According to r2SCAN, the (100) Zr2In surface [No. 12] (11.5 Å thick) has an average nearest-neighbor distance ⟨d_NN⟩ of 3.062 angstrom, a separation of the film's two opposite outermost atomic planes of 10.67 angstrom and a minimum interatomic distance of 3.032 angstrom.